First-principles data

## Rh3Sc5 (Cmmm)
r²SCAN results
theoretical band gap: 0.0 eV

## IrSrF6 (Fm-3m)
HSE results
theoretical band gap: 2.1 eV